DFT results

compound  case  method  remark  result
an adlayer of Me-amd on Ru(10-15)  1.35 nm² cell, Me-amd: N,N'-dimethylacetamidinate  r2SCAN+rVV10//rev-vdW-DF2  not checked against measurements; a forced packing, past saturation  mean formation energy per adsorbate (4.4 per nm², against CH4(g), NH3(g) and H2(g)) 3.63 eV; mean formation energy per adsorbate (5.2 per nm², against CH4(g), NH3(g) and H2(g)) 4.53 eV
Si self-diffusion along the Σ9 (221)[1-10] symmetric tilt grain boundary in diamond-cubic Si  defect charge state 0  DD-PBE0  not checked against measurements; not relaxed in its magnetic state  formation energy of the Si vacancy 3.40 eV